Q: What does HSE06 give for the (10-10) surface of CdHgS2 (R-3m) (4.7 Å film)?
A: The computed band gap is 0.00 eV.

Q: What does r2SCAN give for the (100) surface of Rb2PBr5 (I4mm) (11.6 Å film)?
A: The surface energy is 0.12 J/m².

Q: What does HSE12 give for a film, in (100) orientation, of NiSr2O3Cl (≈8-Å-thick layer)?
A: The largest spin moment on one atom is 1.173 μB.

Q: What does PBEsol give for Zn2Mg2S3Se (R3m)?
A: The computed widest gap near the Fermi level is 1.821 eV and the computed gap between filled and empty levels is 1.821 eV.